DFT results

Crystal  Space group  Case  Functional  Mean distance d_avg of the 7 nearest atoms from the Bi site [Å]
BaSr2Bi2  P-3m1  using the BaSr2Sb2 cell parameters  DFT-HSE06  3.491